Formula & System & Theory & Remark & net spin within the atom's Voronoi cell [electrons] \\
\hline
ferroelectric orthorhombic HfO2 & pair made of a silicon-for-hafnium substitution and an oxygen vacancy defect, charge +1, spin 1/2, on the O site with 4 Hf at a mean 2.18 Å, about C1 symmetry, nucleus: Hf with 6 O at 2.02 to 2.26 Å, with the most spin & PBEsol on HSE06 geometries & the electron may be partly the host's own & 0.284 \\